Computed values

Task: estimate the r2SCAN result for PbHSeBr in C2/m.
Answer: density-of-states mass of the electrons 1.04 mₑ, electron mass in the lightest direction 0.35 mₑ, electron mass in the heaviest direction 2.67 mₑ, electrons' distance to the next band at their edge 0.95 eV, density-of-states mass of the holes 1.81 mₑ and hole mass in the lightest direction 0.59 mₑ

Q: What does r2SCAN+rVV10 give for HfGe2Te5 in Cmcm?
A: The density-of-states mass of the electrons is 2.04 mₑ, the electron mass in the lightest direction is 0.44 mₑ, the electron mass in the heaviest direction is 2.88 mₑ, the electrons' distance to the next band at their edge is 0.88 eV, the density-of-states mass of the holes is 0.83 mₑ and the hole mass in the lightest direction is 0.11 mₑ.

Q: What does r2SCAN give for thortveitite-type Mg2As2O7 in C2/m?
A: The density-of-states mass of the electrons is 0.42 mₑ, the electron mass in the lightest direction is 0.38 mₑ, the electron mass in the heaviest direction is 0.47 mₑ, the electrons' distance to the next band at their edge is 3.58 eV, the density-of-states mass of the holes is 3.21 mₑ and the hole mass in the lightest direction is 1.19 mₑ.

Task: estimate the r2SCAN result for CuAl5Se8 in F-43m.
Answer: density-of-states mass of the electrons 0.17 mₑ, electron mass in the lightest direction 0.19 mₑ, electron mass in the heaviest direction 0.19 mₑ, electrons' distance to the next band at their edge 0.22 eV, density-of-states mass of the holes 6.49 mₑ and hole mass in the lightest direction 1.13 mₑ

Q: What does r2SCAN+D4 give for GeBr2 in P-3m1?
A: The density-of-states mass of the electrons is 0.50 mₑ, the electrons' least distance to the next band, among the states near their edge is 1.04 eV, the electron mass in the lightest direction is 0.30 mₑ, the electron mass in the heaviest direction is 1.67 mₑ, the electrons' distance to the next band at their edge is 1.13 eV and the density-of-states mass of the holes is 7.35 mₑ.

Q: What does r2SCAN+rVV10 give for GaGeSe in P-3m1?
A: The density-of-states mass of the electrons is 0.10 mₑ, the electron mass in the lightest direction is 0.09 mₑ, the electron mass in the heaviest direction is 0.12 mₑ, the electrons' distance to the next band at their edge is 0.72 eV, the density-of-states mass of the holes is 1.09 mₑ and the hole mass in the lightest direction is 0.30 mₑ.

Task: estimate the r2SCAN+D4 result for GeI2 in P63/mmc.
Answer: density-of-states mass of the electrons 0.89 mₑ, electrons' least distance to the next band, among the states near their edge 0.36 eV, electron mass in the lightest direction 0.56 mₑ, electron mass in the heaviest direction 0.57 mₑ, electrons' distance to the next band at their edge 0.56 eV and density-of-states mass of the holes 4.05 mₑ

Task: estimate the r2SCAN result for InBr in Cmcm.
Answer: density-of-states mass of the electrons 0.41 mₑ, electron mass in the lightest direction 0.16 mₑ, electron mass in the heaviest direction 0.39 mₑ, electrons' distance to the next band at their edge 1.35 eV, density-of-states mass of the holes 0.60 mₑ and hole mass in the lightest direction 0.16 mₑ

Q: What does r2SCAN+rVV10 give for Mg5SnSb2 in R-3m?
A: The density-of-states mass of the electrons is 0.49 mₑ, the electron mass in the lightest direction is 0.20 mₑ, the electron mass in the heaviest direction is 0.21 mₑ, the electrons' distance to the next band at their edge is 0.89 eV, the density-of-states mass of the holes is 1.21 mₑ and the hole mass in the lightest direction is 0.51 mₑ.

Task: estimate the r2SCAN result for NaZn3GaO5 in P1.
Answer: density-of-states mass of the electrons 0.27 mₑ, electron mass in the lightest direction 0.27 mₑ, electron mass in the heaviest direction 0.28 mₑ, electrons' distance to the next band at their edge 5.00 eV, density-of-states mass of the holes 3.80 mₑ and hole mass in the lightest direction 1.81 mₑ

Q: What does r2SCAN give for SrMg4Sb2Te2 in P-3m1?
A: The density-of-states mass of the electrons is 1.10 mₑ, the electron mass in the lightest direction in r2SCAN is 0.28 mₑ, the electron mass in the heaviest direction in r2SCAN is 1.11 mₑ, the electrons' distance to the next band at their edge is 0.31 eV, the density-of-states mass of the holes is 2.17 mₑ and the hole mass in the lightest direction is 0.70 mₑ.

Task: estimate the r2SCAN+rVV10 result for TlCu2I3 in Cmcm.
Answer: density-of-states mass of the electrons 0.49 mₑ, electron mass in the lightest direction 0.26 mₑ, electron mass in the heaviest direction 0.34 mₑ, electrons' distance to the next band at their edge 0.72 eV, density-of-states mass of the holes 1.26 mₑ and hole mass in the lightest direction 0.51 mₑ

Measurements on Sb2Te3 (R-3m) find a hole mass of 0.34 m_e (lower valence band, pocket principal axis m2).
Task: estimate the r2SCAN result for Sb2Te3 in C2/m.
Answer: density-of-states mass of the electrons 0.38 mₑ, electron mass in the lightest direction in r2SCAN 0.05 mₑ, electron mass in the heaviest direction in r2SCAN 1.21 mₑ, electrons' distance to the next band at their edge 0.94 eV, density-of-states mass of the holes 0.48 mₑ and hole mass in the lightest direction 0.12 mₑ

Q: What does r2SCAN give for HgPSeS2 in P-1?
A: The density-of-states mass of the electrons is 0.71 mₑ, the electron mass in the lightest direction is 0.28 mₑ, the electron mass in the heaviest direction is 1.72 mₑ, the electrons' distance to the next band at their edge is 0.55 eV, the density-of-states mass of the holes is 1.44 mₑ and the hole mass in the lightest direction is 0.34 mₑ.

Task: estimate the r2SCAN result for In2O2(CN2) in P-3m1.
Answer: density-of-states mass of the electrons 0.42 mₑ, electron mass in the lightest direction 0.41 mₑ, electron mass in the heaviest direction 0.45 mₑ, electrons' distance to the next band at their edge 2.58 eV, density-of-states mass of the holes 8.32 mₑ and hole mass in the lightest direction 1.73 mₑ

Task: estimate the r2SCAN result for Si3P2 in P3m1.
Answer: density-of-states mass of the electrons 2.18 mₑ, electron mass in the lightest direction 0.29 mₑ, electron mass in the heaviest direction 1.80 mₑ, electrons' distance to the next band at their edge 0.21 eV, density-of-states mass of the holes 1.28 mₑ and hole mass in the lightest direction 0.21 mₑ

Task: estimate the r2SCAN+rVV10 result for Cs2PbGeBr6 in Fm-3m.
Answer: density-of-states mass of the electrons 0.80 mₑ, electron mass in the lightest direction 0.24 mₑ, electron mass in the heaviest direction 0.24 mₑ, electrons' distance to the next band at their edge 0.00 eV, density-of-states mass of the holes 0.11 mₑ and hole mass in the lightest direction 0.12 mₑ

Task: estimate the r2SCAN+rVV10 result for Ge2SiH in R-3m.
Answer: density-of-states mass of the electrons 0.39 mₑ, electron mass in the lightest direction 0.10 mₑ, electron mass in the heaviest direction 11.97 mₑ, electrons' distance to the next band at their edge 0.38 eV, density-of-states mass of the holes 1.83 mₑ and hole mass in the lightest direction 0.33 mₑ

Task: estimate the r2SCAN+rVV10 result for AgAuI2 in I-42d.
Answer: density-of-states mass of the electrons 0.13 mₑ, electron mass in the lightest direction 0.13 mₑ, electron mass in the heaviest direction 0.14 mₑ, electrons' distance to the next band at their edge 2.47 eV, density-of-states mass of the holes 1.79 mₑ and hole mass in the lightest direction 0.71 mₑ

Q: What does r2SCAN give for Mg3P2 in P-3m1?
A: The density-of-states mass of the electrons is 0.56 mₑ, the electron mass in the lightest direction is 0.26 mₑ, the electron mass in the heaviest direction is 0.41 mₑ, the electrons' distance to the next band at their edge is 3.54 eV, the density-of-states mass of the holes is 0.77 mₑ and the hole mass in the lightest direction is 0.17 mₑ.

Q: What does r2SCAN+rVV10 give for CdZnSi2As4 in I-4?
A: The density-of-states mass of the electrons is 0.13 mₑ, the electron mass in the lightest direction is 0.13 mₑ, the electron mass in the heaviest direction is 0.18 mₑ, the electrons' distance to the next band at their edge is 0.15 eV, the density-of-states mass of the holes is 0.59 mₑ and the hole mass in the lightest direction is 0.36 mₑ.

Task: estimate the r2SCAN result for cubic Sr2CdWO6.
Answer: density-of-states mass of the electrons 5.05 mₑ, electron mass in the lightest direction 2.29 mₑ, electron mass in the heaviest direction 2.29 mₑ, electrons' distance to the next band at their edge 0.94 eV, density-of-states mass of the holes 7.92 mₑ and hole mass in the lightest direction 0.72 mₑ

Q: What does r2SCAN+rVV10 give for ZnIn2S4 in R3m?
A: The density-of-states mass of the electrons is 0.17 mₑ, the electron mass in the lightest direction is 0.17 mₑ, the electron mass in the heaviest direction is 0.19 mₑ, the electrons' distance to the next band at their edge is 0.58 eV, the density-of-states mass of the holes is 2.34 mₑ and the hole mass in the lightest direction is 0.54 mₑ.

Q: What does r2SCAN+rVV10 give for TlOCl in Pmmn?
A: The density-of-states mass of the electrons is 0.28 mₑ, the electron mass in the lightest direction is 0.24 mₑ, the electron mass in the heaviest direction is 0.35 mₑ, the electrons' distance to the next band at their edge is 2.51 eV, the density-of-states mass of the holes is 7.12 mₑ and the hole mass in the lightest direction is 0.93 mₑ.

Task: estimate the r2SCAN+rVV10 result for ilmenite-type TlSbO3.
Answer: density-of-states mass of the electrons 4.17 mₑ, electron mass in the lightest direction 1.10 mₑ, electron mass in the heaviest direction 2.41 mₑ, electrons' distance to the next band at their edge 2.10 eV, density-of-states mass of the holes 0.86 mₑ and hole mass in the lightest direction 0.70 mₑ

Q: What does r2SCAN give for BaTeO3 in Pna21?
A: The density-of-states mass of the electrons is 1.38 mₑ, the electron mass in the lightest direction is 0.66 mₑ, the electron mass in the heaviest direction is 3.19 mₑ, the electrons' distance to the next band at their edge is 0.06 eV, the density-of-states mass of the holes is 1.45 mₑ and the hole mass in the lightest direction is 1.06 mₑ.

Task: estimate the r2SCAN result for LiBiO2 in P2/c.
Answer: density-of-states mass of the electrons 0.95 mₑ, electron mass in the lightest direction 0.28 mₑ, electron mass in the heaviest direction 2.85 mₑ, electrons' distance to the next band at their edge 0.17 eV, density-of-states mass of the holes 2.73 mₑ and hole mass in the lightest direction 1.09 mₑ

Task: estimate the r2SCAN+rVV10 result for MgGe3Te4 in R3m.
Answer: density-of-states mass of the electrons 0.32 mₑ, electron mass in the lightest direction 0.12 mₑ, electron mass in the heaviest direction 0.25 mₑ, electrons' distance to the next band at their edge 0.00 eV, density-of-states mass of the holes 0.21 mₑ and hole mass in the lightest direction 0.09 mₑ

Q: What does r2SCAN+D4 give for 3R-MoTe2?
A: The density-of-states mass of the electrons is 2.75 mₑ, the electrons' least distance to the next band, among the states near their edge is 0.57 eV, the electron mass in the lightest direction is 0.65 mₑ, the electron mass in the heaviest direction is 0.86 mₑ, the electrons' distance to the next band at their edge is 0.71 eV and the density-of-states mass of the holes is 1.43 mₑ.

Task: estimate the r2SCAN result for Li8PbO6 in R-3.
Answer: density-of-states mass of the electrons 0.75 mₑ, electron mass in the lightest direction 0.69 mₑ, electron mass in the heaviest direction 0.83 mₑ, electrons' distance to the next band at their edge 4.85 eV, density-of-states mass of the holes 10.04 mₑ and hole mass in the lightest direction 1.98 mₑ

Task: estimate the r2SCAN+rVV10 result for NaMnBi in P4/nmm.
Answer: density-of-states mass of the electrons 2.21 mₑ, electron mass in the lightest direction 1.08 mₑ, electron mass in the heaviest direction 1.10 mₑ, electrons' distance to the next band at their edge 0.00 eV, density-of-states mass of the holes 2.16 mₑ and hole mass in the lightest direction 0.33 mₑ

Task: estimate the r2SCAN+rVV10 result for LiCrTe2 in P-3m1.
Answer: density-of-states mass of the electrons 4.09 mₑ, electron mass in the lightest direction 0.75 mₑ, electron mass in the heaviest direction 4.30 mₑ, electrons' distance to the next band at their edge 0.59 eV, density-of-states mass of the holes 2.13 mₑ and hole mass in the lightest direction 0.27 mₑ